First-principles data

PBEsol on rescaled r2SCAN geometries predicts that (111) cleavage with Rh replacing Al atoms at the fracture plane in Al (aluminum) (Fm-3m, #225) (Γ_Rh = 3.63 nm⁻² (1 per 4 primitive 2D cells), cell charge q = 0, cleaved between atomic planes spaced by 2.30 Å) (remark: not checked against measurements) has a W_sep(with Rh) − W_sep(pure) per Rh atom for rigid cleavage of 0.49 eV, an ideal cleavage strength (rigid separation, estimated at the opening where the r2SCAN stress peaks) of 14.7 GPa and a relative change in peak traction compared with the pure crystal, estimated at the r2SCAN peak opening of 20.7 %.